At the GGA-PBEsol level, the (100) surface plane of CuSbSe (Pmn21) (film 7.7 angstroms in thickness) shows a work function Φ of 4.59 eV. At the HSE06 hybrid DFT level, the (010) surface plane of Ca2CuGe2 (C2/m) (film 8.6 angstroms in thickness) shows a work function Φ of 3.28 eV. According to vdW-DF3-opt1, the (11-20) surface plane of Pt2AuZn7 (P3m1) (film 8.5 angstroms in thickness) has a work function Φ of 4.80 eV. According to GGA-PBEsol, the (010) surface plane of TaNb2Mo3 (Amm2) (film 8.0 angstroms in thickness) has a work function Φ of 3.91 eV.